We ran r2SCAN+rVV10 on the InLaSe (110) surface [P4/nmm] and found that its surface energy σ is 0.76 J m-2.
When V<sub>16</sub>GaMg<sub>30</sub>CuO<sub>72</sub> [P3] is calculated with r2SCAN meta-GGA (remark: or more), the effective hole mass m<sub>h</sub>* along the direction of smallest mass is 50.00 mₑ and the largest principal effective mass of holes is 50 mₑ.
We ran r2SCAN meta-GGA on Ti<sub>3</sub>AlO<sub>6</sub> [R-3] and found that its volume is 10.3 Å^3/atom.
When Zn<sub>3</sub>La<sub>3</sub>SbAs<sub>2</sub>O<sub>3</sub> [C2/m] is calculated with the study of doping limits (r2SCAN, against HSE06's band edges), the p-type pinning energy relative to the VBM is -0.77 eV and the n-type doping limit below the conduction band minimum is 0.60 eV.